{"compound": "acetic acid adsorbed on α-cristobalite SiO2(101) with 4.9 OCH3 per nm²", "system": "intact molecule, surface coverage 0.61 nm^-2", "method": "r2SCAN+rVV10", "remark": "distant slab atoms move, so it may depend on the cell's size", "net Bader charge on the adsorbate [e]": -0.03, "vacuum level shift on adsorption [eV]": 0.01}
{"compound": "amorphous In-Zn oxide (In:Zn = 1:2)", "system": "Zn atom (bonded to 4 O; 3.76 Å from the defect) at an O vacancy (charge +2; the missing O was bonded to 1 In and 3 Zn; nearest metals Zn at 1.8 Å, In at 2.5 Å, Zn at 2.5 Å, Zn at 2.6 Å and In at 3.3 Å)", "method": "DFT (r2SCAN)", "remark": "not checked against measurements; a learned potential made the glass; includes a lasting rearrangement of the glass; without the cell's charged background, about 0.2 eV higher per unit of positive charge; with the core hole its sign may differ", "initial-state Zn 1s binding-energy shift (relative to its element's mean in the defect-free film) [eV]": -0.31, "initial-state Zn 1s binding-energy shift (relative to the same atom without the defect) [eV]": -0.08}